We ran r²SCAN+rVV10 on a sheet of Pt4O4SeS3 in P3m1 (1 layer) and found that its cleavage energy is 0.7 J/m^2.